Simulation summary

When ZrGaAl2 (No. 69) is calculated with MACE-MPA-0 (machine-learned potential), the highest zone-centre vibration of the computed cell is 292.4 cm⁻¹.